First-principles data

Within r2SCAN with HSE06 band edges, Fe on Sc's site in BiScO3 (space group R3c) (remark: further charges may be stable) is found to have a no-phonon line energy for electron trapping by the defect in charge state +2 of 3.05 eV, a relaxation energy E_rel (electron capture, initial charge +2) of 1.06 eV, a mean phonon energy of the q → q − 1 electron-capture transition with q = +2 of 64 meV, a vertical emission energy for radiative electron capture by the +2 state of 1.99 eV and a spectral width of the emission at room temperature (e⁻ capture, initial q = +2) of 0.67 eV.

non-crystalline nickel-niobium-tantalum-boron (61 at.% Ni, 21 at.% Nb, 9 at.% Ta and 9 at.% B) was studied in r²SCAN (remark: a learned potential made the glass; the density missed its lab check), where its Young's modulus equals 136.955 GPa, its mean coordination by solid-angle shells equals 11.917 and its mean bond length by solid-angle shells equals 2.579 Å.

Within HSE06 + spin-orbit coupling, ordered Ba0.5Ca0.5Te (space group R-3m) is found to have an intrinsic Seebeck coefficient at 900 K with DOS scattering of -71 μV/K.

RuYO4 (space group P2_1/c) was studied in r²SCAN, where its lowest magnon propagation speed equals 9.9 km s⁻¹.

Within r2SCAN+rVV10 with HSE06 band edges, P212121 As2O5(100) on Pna21 BiInO3(110) (remark: this method missed its lab check) is found to have a ΔEc (film relative to the substrate) of -0.32 eV.

Within r²SCAN, Pt2Pd6Ni (space group C2/m) is found to have a Vzz(Ni) of 2.56 ×10²¹ V/m², an EFG asymmetry (Ni) of 0.27, a Ni quadrupolar coupling magnitude of 10.0 MHz, a frequency of the uppermost Ni NQR line of 5.08 MHz, a Vzz(Pt) of -2.78 ×10²¹ V/m² and an EFG asymmetry (Pt) of 0.65.

a Pb(001) coating on SnO(001) (litharge structure) was studied in r2SCAN+rVV10, where its interface spacing equals 3.43 Å.

Within r2SCAN + spin-orbit coupling, CrV4Ti (space group P2_1/m) is found to have a Ti orbital moment for magnetization along [1 0 −0.88] of -0.006 Bohr magnetons, a Cr orbital moment for magnetization along [1 0 −0.88] of -0.011 Bohr magnetons, a Ti orbital moment for magnetization along [1 0 0.58] of -0.006 Bohr magnetons and a Cr orbital moment for magnetization along [1 0 0.58] of -0.013 Bohr magnetons.

Within r2SCAN with HSE06 band edges, Ho on Ge's site in GeS2 (space group I-42d) (remark: 4f levels left out) is found to have an E(0/−1) - E_VBM of 0.88 eV and an E_CBM - E(0/−1) of 2.82 eV.

Within r²SCAN, 197Au Mössbauer spectroscopy of In6Au4Sr (space group I-42m) is found to have an electric quadrupole splitting at the gold nucleus of 1.22 mm/s, a Vzz(Au) of 10.6 ×10²¹ V/m² and an EFG asymmetry (Au) of 0.75.

Within r²SCAN, 193Ir Mössbauer spectroscopy of IrKF6 (space group R-3) is found to have an electric quadrupole splitting at the iridium nucleus of 7.21 mm/s, a Vzz(Ir) of 46.4 ×10²¹ V/m² and an EFG asymmetry (Ir) of 0.21.

Mn2NiTe4 (space group C2/m) was studied in r2SCAN + spin-orbit coupling, where its MCA energy equals 0.25 meV per magnetic atom.

OsCaBa2O6 (space group Fm-3m) was studied in r²SCAN, where its Curie temperature (Tc) equals 68 K.

RbAuPo (space group Pmma) was studied in r2SCAN+rVV10, where its Vzz(Au) equals -36.2 ×10²¹ V/m² and its EFG asymmetry (Au) equals 0.66.

L12 AuPd3 was studied in r²SCAN, where its Curie temperature (Tc) equals 66 K, its mean-field ordering temperature equals 91 K, its Curie–Weiss temperature equals 91 K and its bandwidth of spin-wave excitations equals 389 meV.

Sn2Ni2NbSc (space group R3m) was studied in GW (G0W0 from r2SCAN), where its calculated band gap Eg equals 0.6 eV.

Mobile holes (h⁺) in Cu2BaO2 (space group I4_1/amd) was studied in HSE06 + spin-orbit coupling, where its Seebeck coefficient S at T = 900 K and doping concentration 1e+18 cm⁻³ equals 772 μV/K, its Seebeck coefficient S at T = 900 K and doping concentration 1e+19 cm⁻³ equals 573 μV/K, its Seebeck coefficient S at T = 900 K and doping concentration 1e+20 cm⁻³ equals 377 μV/K and its Seebeck coefficient S at T = 900 K and doping concentration 1e+21 cm⁻³ equals 194 μV/K.

LaSbO (space group C2/m) was studied in r²SCAN, where its EFG asymmetry (O) equals 0.81.

Within r²SCAN, Au2MgSr2 (space group P4/mbm) is found to have a Vzz(Au) of 16.3 ×10²¹ V/m², an EFG asymmetry (Au) of 0.51, an Au quadrupolar coupling magnitude of 215 MHz and a frequency of the uppermost Au NQR line of 112 MHz.

Mg5IrPd4 (space group P4/mmm) was studied in r²SCAN, where its Vzz(Ir) equals 7.32 ×10²¹ V/m², its EFG asymmetry (Ir) equals 0.00, its Ir quadrupolar coupling magnitude equals 145 MHz and its frequency of the uppermost Ir NQR line equals 72.3 MHz.

the Ge(110)/TiSb interface was studied in r²SCAN, where its interface energy equals 0.95 J/m2.

Within r²SCAN, ordered Zr3In0.5Ga1.5 (space group Cmcm) is found to have a Curie–Weiss temperature of 8.8 K and a lowest magnon propagation speed of 31 km s⁻¹.

Within r2SCAN + spin-orbit coupling, Fe4Rh4Pt5 (space group I4/m) is found to have a magnetic anisotropy constant K of -4.57 MJ/m³ and a MCA energy of -1.3 meV per magnetic atom.

Within r2SCAN + spin-orbit coupling, Mn2Ni5Ge (space group Pbam) is found to have a Mn orbital moment for magnetization along the c axis of 0.015 Bohr magnetons and a local orbital moment on Mn for spin quantisation along the a axis of 0.016 Bohr magnetons.